DFT results

Calculations on the reaction O-H* + SnBr4 → O-SnBr3* + HBr (first ligand exchange) on hydroxylated rutile-phase SnO₂(110) bearing 4.7 terminal and 4.7 bridging OH groups per nm² (surface cell area 1.29 nm²) with RPBE//r2SCAN+rVV10 (remark: r2SCAN+rVV10 missed its lab check on barriers; a lower path may exist; sensitive to the slab's thickness) yield an activation barrier (from the adsorbed state) of 1.29 eV, a transition-state energy (relative to the separated reactants) of 1.99 eV, a reverse barrier (from the adsorbed products) of 0.83 eV and an overall barrier (largest rise from any state to a later one, desorption included) of 1.99 eV. With PBE0-D3(BJ) on r2SCAN+rVV10 geometries, we obtain for the reaction B-O + H2S → B-SH + H-O of one molecule with one B-O bond in B/P co-doped amorphous silica (3 B and 2 P per 14 Si, Si₂₈B₆P₄O₇₅ supercell) (at one B–O–Si linkage of 149° chosen for a low-energy product, scissile bond 1.36 Å, 3 O around the attacked B, 1 B and 1 Si around the leaving O) (remark: the glass is a bond-switching model) a computed gap of the cell at Γ (before the molecule comes) of 7.81 eV, a computed gap of the cell at Γ (with the molecule beside it, before it reacts) of 5.95 eV, a computed gap of the cell at Γ (at the transition state) of 7.49 eV and a computed gap of the cell at Γ (in the product) of 7.19 eV. Calculations on perovskite CaTiO3 with 1 Bi for Ca and 1 Na for Ca in 8 formula units (lowest arrangement found, stress-free, space group Pm, pseudocubic axes a ≤ b ≤ c) with PBEsol (remark: not checked against measurements; the perovskite cell's tilts and polarity may come from its cation order) yield a mean bond angle at the anions that join octahedra of 154.0 degrees and a largest deviation of a cell angle from 90° of 1.1 degrees. With a collision-limit estimate on PBE0-D3(BJ), we obtain for the gas-phase reaction HfCpF3 → HfCpF2 + F (remark: not checked against measurements) a log10 of an upper bound on the high-pressure rate constant in s⁻¹ (200 °C) of -52.4, a log10 of an upper bound on the high-pressure rate constant in s⁻¹ (300 °C) of -40.3 and a log10 of an upper bound on the high-pressure rate constant in s⁻¹ (400 °C) of -31.8. Calculations on oxygen vacancy near the Al₂O₃/In₀.₅Ga₀.₅As(110) interface (2.5 Å into the amorphous Al2O3 from interface 2, the lower (110) face of In0.5Ga0.5As against Al2O3, at a site bonded to 3 Al) with TASK (remark: one site in one model; shallow levels aren't counted; includes a wider rearrangement of the stack; a lower structure may be missing) yield a stable charge with the Fermi level at the VBM of In0.5Ga0.5As of 2 e and a stable charge with the Fermi level at the CBM of In0.5Ga0.5As of 0.00 e. Calculations on an ordered monolayer of the carboxylic acid C5H10O2 (R-COOH → RCOO* + ½ H2, R = butyl) on bare CoSi2(111), ending in a Si-Co-Si trilayer (molecules packed at 5.47 per nm², 2 to a cell) with rev-vdW-DF2 (remark: this kind of calculation missed its lab check; includes a rearrangement of the surface) yield a monolayer thickness (from the uncoated surface's top atom to the molecules', not counting H) of 6.6 Å. With HSE06 on r2SCAN geometries, we obtain for an O atom (bonded to 4 In and 1 Zn; to 4 In without the defect; 3.98 Å from the defect) at interstitial H (charge -1; as a hydroxyl; nearest metals Zn at 2.5 Å, Zn at 2.7 Å, In at 2.7 Å, In at 3.0 Å and In at 3.0 Å) in amorphous ternary oxide containing indium and zinc in a mole ratio of 2 to 1 (remark: such values missed their lab check; a learned potential made the glass; the structure isn't a minimum in HSE06; it may ionize in a larger cell; metals trap two of the electrons, and in HSE06 such forms are almost never as stable as charge +1; includes a lasting rearrangement of the glass) a quadrupole coupling C_Q of ¹⁷O of 1.70 MHz. Calculations on an O atom (in C3H9O4Si; bonded to O and C; accepting an H bond from O) of the adsorbed product of the step O-SiMe2(OMe)* + O3 → O-SiMe(OMe)(OOOMe)* (earlier: SiMe2(OMe)2 binds at O-H and loses OMe as MeOH) on α-cristobalite SiO₂(101) slab with single (Q3) silanols at a coverage of 4.9 nm⁻² (adsorbate coverage of 0.61 per nm²) with r2SCAN ΔSCF on r2SCAN+rVV10 geometries (remark: not checked against measurements; the product may have lower forms) yield a core-level O 1s binding-energy shift (relative to O bonded to O in gaseous O3) of -1.84 eV, an initial-state part of the O 1s shift (relative to O bonded to O in gaseous O3) of -0.29 eV and a final-state (screening) part of the O 1s shift (relative to O bonded to O in gaseous O3) of -1.55 eV.